a shorted capacitor of polar (Pca21) Hf0.5Zr0.5O2 (111) between Pt(111) electrodes, 6 cation planes thick, ordered alloy, fcc Pt strained to fit the film, abrupt single-domain model, polarization counted from cubic fluorite, with La in place of all the outermost cations and 1/2 O removed for each outermost cation at its top interface; r2SCAN+rVV10 (remark: not checked against measurements; an electrode reconstructed); polarisation-induced change in mean electron barrier Δφn (both interfaces, up state minus down state) -0.14 eV; ΔE (Pup state minus P_down state) -0.09 J m-2; top-electrode voltage that equalises the energies of the two polarisation states (to first order) 0.15 V
gaseous Co(CF3)(CO)3, name: tricarbonyl(trifluoromethyl)cobalt; B2GP-PLYP-D3(BJ)//ωB97X-D3(BJ) (remark: not checked against measurements; a ground state's spin is unsure; spin-contaminated); EA_v 1.21 eV
SiH2I2(a) → SiHI2(a) + H(a) on Si-terminated t-MoSi2(112) predosed to a coverage of 8.1 Cl atoms/nm², periodic surface cell of 1.24 square nanometres; harmonic transition-state theory on optB88-vdW//rev-vdW-DF2 (remark: the same calculation in rev-vdW-DF2 missed its lab check on clean surfaces' barriers; the surface itself rearranges; the layer has a lower arrangement that the search missed; the layer rearranges into a higher form than its reference, and a lower one may exist; may include a further rebuilding of the surface); decadic logarithm of the forward rate coefficient in s⁻¹ at 200 °C -12.8; decadic logarithm of the forward rate coefficient in s⁻¹ at 300 °C -8.5; decadic logarithm of the forward rate coefficient in s⁻¹ at 400 °C -5.4
AlN(10-10) with one NH2 on each surface Al atom and one H on each surface N atom, intact adsorbed SiH2Cl2, adsorbate coverage of 1.08 per nm²; r2SCAN on r2SCAN+rVV10 geometries (remark: partly dissociated, with a bond stretched by over 18%); change in the vacuum energy level from the adsorbate-free to the adsorbate-covered surface 1.64 eV